Computed values

formula & space group & method & remark & result \\
\hline
monoclinic Ag5Cu2 & C2/m, No. 12 & HSE06 & - & ΔE_f 0.06 eV per atom \\
triclinic ZrHfSSe2Te & P1, No. 1 & PET-OMat-S (machine-learned potential) & doubtful: it includes the strain energy of another functional's geometry & E_mix (ref. Zr2SSe2Te and Hf2SSe2Te, both Pm) -0.089 meV/atom \\